Simulation summary

compound	symmetry	method	result
CaCuZnAl	R3m	DFT-r2SCAN	field gradient Vzz (Ca) -2.24 ×10²¹ V/m²; field gradient's asymmetry (Ca) 0.00; quadrupole coupling size (Ca) 2.21 MHz; highest NQR line (Ca) 0.474 MHz; field gradient Vzz (Cu) 3.98 ×10²¹ V/m²; field gradient's asymmetry (Cu) 0.00
Ca4Bi6O13	Amm2	DFT-r2SCAN	field gradient Vzz (Ca) 1.85 ×10²¹ V/m²; field gradient's asymmetry (Ca) 0.15; quadrupole coupling size (Ca) 1.82 MHz; highest NQR line (Ca) 0.390 MHz
Cu2AgAu2Ga2	C2/m	DFT-r2SCAN	field gradient Vzz (Cu) 1.49 ×10²¹ V/m²; field gradient's asymmetry (Cu) 0.90; quadrupole coupling size (Cu) 7.91 MHz; highest NQR line (Cu) 4.46 MHz; field gradient Vzz (Ag) -6.69 ×10²¹ V/m²; field gradient's asymmetry (Ag) 0.09
CaRhN	P4/mmm	DFT-r2SCAN	field gradient Vzz (Ca) 2.28 ×10²¹ V/m²; field gradient's asymmetry (Ca) 0.00; quadrupole coupling size (Ca) 2.25 MHz; highest NQR line (Ca) 0.483 MHz; field gradient Vzz (Rh) -11.9 ×10²¹ V/m²; field gradient's asymmetry (Rh) 0.00
Ag3AsO4	P-43n	DFT-r2SCAN	field gradient Vzz (Ag) 14.4 ×10²¹ V/m²; field gradient's asymmetry (Ag) 0.00; field gradient Vzz (As) 0.00 ×10²¹ V/m²; field gradient Vzz (O) 11.5 ×10²¹ V/m²; field gradient's asymmetry (O) 0.00; quadrupole coupling size (O) 7.13 MHz
Zr4FeSi	P4/mcc	DFT-r2SCAN	field gradient Vzz (Zr) 5.39 ×10²¹ V/m²; field gradient's asymmetry (Zr) 0.83; quadrupole coupling size (Zr) 23.0 MHz; highest NQR line (Zr) 6.25 MHz; field gradient Vzz (Fe) -3.72 ×10²¹ V/m²; field gradient's asymmetry (Fe) 0.00
cubic perovskite AgNiF3	Pm-3m	r2SCAN+U	field gradient Vzz (Ag) 0.00 ×10²¹ V/m²; field gradient Vzz (Ni) 0.00 ×10²¹ V/m²; field gradient Vzz (F) 8.61 ×10²¹ V/m²; field gradient's asymmetry (F) 0.00
Cs2PbBr3Cl	Immm	r2SCAN+rVV10	field gradient Vzz (Cs) -2.37 ×10²¹ V/m²; field gradient's asymmetry (Cs) 0.21; quadrupole coupling size (Cs) 0.196 MHz; highest NQR line (Cs) 0.042 MHz; field gradient Vzz (Pb) 5.62 ×10²¹ V/m²; field gradient's asymmetry (Pb) 0.88
Ni4Cu2Si7	C2/m	DFT-r2SCAN	field gradient Vzz (Cu) -4.31 ×10²¹ V/m²; field gradient's asymmetry (Cu) 0.61; quadrupole coupling size (Cu) 22.9 MHz; highest NQR line (Cu) 12.1 MHz
Sc3CuGa2	P-3m1	DFT-r2SCAN	field gradient Vzz (Cu) 0.27 ×10²¹ V/m²; field gradient's asymmetry (Cu) 0.00; quadrupole coupling size (Cu) 1.44 MHz; highest NQR line (Cu) 0.718 MHz
CaMg14TiO16	P4/mmm	r2SCAN+U	field gradient Vzz (Ca) -3.79 ×10²¹ V/m²; field gradient's asymmetry (Ca) 0.01; quadrupole coupling size (Ca) 3.74 MHz; highest NQR line (Ca) 0.801 MHz; field gradient Vzz (Ti) 5.61 ×10²¹ V/m²; field gradient's asymmetry (Ti) 0.36
Y2Pd2Ge	C2/c	DFT-r2SCAN	field gradient Vzz (Ge) -4.20 ×10²¹ V/m²; field gradient's asymmetry (Ge) 0.52; quadrupole coupling size (Ge) 19.9 MHz; highest NQR line (Ge) 3.25 MHz
YCuAg	C2/m	DFT-r2SCAN	field gradient Vzz (Y) -1.86 ×10²¹ V/m²; field gradient's asymmetry (Y) 0.99; field gradient Vzz (Cu) 5.54 ×10²¹ V/m²; field gradient's asymmetry (Cu) 0.80; quadrupole coupling size (Cu) 29.4 MHz; highest NQR line (Cu) 16.2 MHz
LiHoSe2	R-3m	DFT-r2SCAN	field gradient Vzz (Li) 0.007 ×10²¹ V/m²; field gradient's asymmetry (Li) 0.00; quadrupole coupling size (Li) 0.0070 MHz; highest NQR line (Li) 0.0035 MHz; field gradient Vzz (Se) -0.34 ×10²¹ V/m²; field gradient's asymmetry (Se) 0.00
C12H18CdN2O6	C2/c	r2SCAN+rVV10	field gradient Vzz (N) -9.28 ×10²¹ V/m²; field gradient's asymmetry (N) 0.85; quadrupole coupling size (N) 4.58 MHz; highest NQR line (N) 4.42 MHz; field gradient Vzz (Cd) 6.95 ×10²¹ V/m²; field gradient's asymmetry (Cd) 0.79
ThFe2SiC	Cmcm	DFT-r2SCAN	field gradient Vzz (Th) 20.0 ×10²¹ V/m²; field gradient's asymmetry (Th) 0.78; quadrupole coupling size (Th) 1504 MHz; highest NQR line (Th) 412 MHz; field gradient Vzz (Fe) 1.97 ×10²¹ V/m²; field gradient's asymmetry (Fe) 0.36
Gd2GeO5	Pnma	DFT-r2SCAN	field gradient Vzz (Ge) 8.95 ×10²¹ V/m²; field gradient's asymmetry (Ge) 0.56; quadrupole coupling size (Ge) 42.4 MHz; highest NQR line (Ge) 6.88 MHz
MgAlCrO4 spinel	Imma	r2SCAN+U	field gradient Vzz (Mg) 0.38 ×10²¹ V/m²; field gradient's asymmetry (Mg) 0.29; quadrupole coupling size (Mg) 1.84 MHz; highest NQR line (Mg) 0.543 MHz; field gradient Vzz (Al) -0.69 ×10²¹ V/m²; field gradient's asymmetry (Al) 0.87
TiZn13	C2/m	DFT-r2SCAN	field gradient Vzz (Ti) -2.17 ×10²¹ V/m²; field gradient's asymmetry (Ti) 0.44; quadrupole coupling size (Ti) 12.9 MHz; highest NQR line (Ti) 2.72 MHz
HfNiCuAl	P-3m1	DFT-r2SCAN	field gradient Vzz (Hf) -13.7 ×10²¹ V/m²; field gradient's asymmetry (Hf) 0.00; quadrupole coupling size (Hf) 1119 MHz; highest NQR line (Hf) 240 MHz; field gradient Vzz (Ni) -0.30 ×10²¹ V/m²; field gradient's asymmetry (Ni) 0.00
Y8P3Te4S	R-3m	r2SCAN+rVV10	field gradient Vzz (P) -0.31 ×10²¹ V/m²; field gradient's asymmetry (P) 0.22; field gradient Vzz (S) -0.09 ×10²¹ V/m²; field gradient's asymmetry (S) 0.00; quadrupole coupling size (S) 0.158 MHz; highest NQR line (S) 0.079 MHz
CrCo5P	P4/mmm	DFT-r2SCAN	field gradient Vzz (Cr) -0.43 ×10²¹ V/m²; field gradient's asymmetry (Cr) 0.00; quadrupole coupling size (Cr) 1.56 MHz; highest NQR line (Cr) 0.780 MHz; field gradient Vzz (P) 2.26 ×10²¹ V/m²; field gradient's asymmetry (P) 0.00
CsSb2Br7	P-1	r2SCAN+rVV10	field gradient Vzz (Cs) 1.01 ×10²¹ V/m²; field gradient's asymmetry (Cs) 0.20; quadrupole coupling size (Cs) 0.084 MHz; highest NQR line (Cs) 0.018 MHz
TlAg2AuBr8	P-1	r2SCAN+rVV10	field gradient Vzz (Tl) 33.9 ×10²¹ V/m²; field gradient's asymmetry (Tl) 0.31; field gradient Vzz (Ag) 6.86 ×10²¹ V/m²; field gradient's asymmetry (Ag) 0.53
K2PbUO6	Fm-3m	DFT-r2SCAN	field gradient Vzz (K) 0.00 ×10²¹ V/m²; field gradient Vzz (Pb) 0.00 ×10²¹ V/m²; field gradient Vzz (U) 0.00 ×10²¹ V/m²; field gradient Vzz (O) 8.22 ×10²¹ V/m²; field gradient's asymmetry (O) 0.00; quadrupole coupling size (O) 5.09 MHz
Ca2InAlS5	Cmc2_1	DFT-r2SCAN	field gradient Vzz (In) 2.59 ×10²¹ V/m²; field gradient's asymmetry (In) 0.26; quadrupole coupling size (In) 48.3 MHz; highest NQR line (In) 8.00 MHz; field gradient Vzz (Al) -1.38 ×10²¹ V/m²; field gradient's asymmetry (Al) 0.65
ordered LaSe0.25S0.75	Cmmm	r2SCAN+rVV10	field gradient Vzz (Se) -0.02 ×10²¹ V/m²
NpHCl5	C2/c	r2SCAN+rVV10	field gradient Vzz (H) 0.59 ×10²¹ V/m²; field gradient's asymmetry (H) 0.09; quadrupole coupling size (H) 0.041 MHz; highest NQR line (H) 0.032 MHz
Ba2MoO4	Immm	r2SCAN+U	field gradient Vzz (Ba) -2.33 ×10²¹ V/m²; field gradient's asymmetry (Ba) 0.18; quadrupole coupling size (Ba) 13.3 MHz; highest NQR line (Ba) 6.68 MHz; field gradient Vzz (Mo) 4.25 ×10²¹ V/m²; field gradient's asymmetry (Mo) 0.91
SrIn4Ga	Cmcm	DFT-r2SCAN	field gradient Vzz (Sr) 1.56 ×10²¹ V/m²; field gradient's asymmetry (Sr) 0.68; quadrupole coupling size (Sr) 11.5 MHz; highest NQR line (Sr) 1.85 MHz; field gradient Vzz (Ga) 1.16 ×10²¹ V/m²; field gradient's asymmetry (Ga) 0.78
RbLiLa2S4	Cmcm	r2SCAN+rVV10	field gradient Vzz (Rb) -1.47 ×10²¹ V/m²; field gradient's asymmetry (Rb) 0.65; quadrupole coupling size (Rb) 4.73 MHz; highest NQR line (Rb) 2.53 MHz; field gradient Vzz (Li) -0.058 ×10²¹ V/m²; field gradient's asymmetry (Li) 0.10
OsOBr2	Immm	r2SCAN+rVV10	field gradient Vzz (O) 2.54 ×10²¹ V/m²; field gradient's asymmetry (O) 0.08; quadrupole coupling size (O) 1.57 MHz; highest NQR line (O) 0.472 MHz; field gradient Vzz (Br) -44.6 ×10²¹ V/m²; field gradient's asymmetry (Br) 0.37